DFT results

## (110)-oriented silicon with hydrogen surface termination outside the reaction site, band of the umbrella of GeH3 bonded to Si (2 modes per cell) at the reacting site after the step Ge2H6(g) → GeH3* + GeH3* (at two top atoms that face each other across a trough (bare Si and bare Si)), 1.3 nm² cell
r²SCAN+rVV10 results
remark: not checked against measurements; the product may have lower forms
absolute IR intensity A per cell (E-field perpendicular to the surface): 140 km/mol

## α-cristobalite SiO2(101) with 4.9 single silanols per nm², band of the Si-O stretch of OH bonded to Si (mixed with the bend of OH bonded to Si; motion of the slab's own bonds; the lower in wavenumber of 2 such; 2 modes per cell) at the reacting site before the step O-MoOCl3* + H2O → O-MoOCl2(OH)* + HCl (earlier: MoOCl4 binds at O-H and loses Cl as HCl), 1.6 nm² cell
rev-vdW-DF2 results
remark: not checked against measurements; less sure, as it couples to atoms that were held
absolute IR intensity A per cell (E-field perpendicular to the surface): 59 km/mol

## hydroxylated m-HfO2(-111) with 2.3 terminal and 2.3 bridging OH groups per nm², band of the symmetric Ru-C stretch of CH bonded to two C and Ru (one mode per cell) at the reacting site after the step O-H* + RuCp2 → O-Ru(C5H5)* + CpH, 1.3 nm² cell
DFT (PBEsol) results
remark: not checked against measurements; the product may have lower forms; rough, from few k-points
in-plane infrared intensity I_x + I_y per cell: 220 km/mol

## O/Ru(0001) at θ = 1/4 ML, hcp hollow sites, (2×2), band of the antisymmetric deformation of CH3 bonded to O (2 modes per cell) at the reacting site after the step MeOH → OMe* + H* (MeOH dissociates at a bond to H), 1.0 nm² cell
r²SCAN+rVV10 results
remark: not checked against measurements; the product may have lower forms
absolute IR intensity A per cell (E-field perpendicular to the surface): 0.0 km/mol

## β-Si3N4(0001) with 6.0 NH2/nm² and 6.0 NH/nm², band of the N-H stretch of NH bonded to two Si (one mode per cell) at the reacting site before the step N-HfCl(NH2)2* + NH3 → N-Hf(NH2)3* + HCl (earlier: HfCl4 binds at N-H and loses Cl as HCl, then NH3 replaces the grafted group's Cl with NH2, releasing HCl (twice)), 1.5 nm² cell
r²SCAN+rVV10 results
remark: not checked against measurements
absolute IR intensity A per cell (E-field perpendicular to the surface): 20 km/mol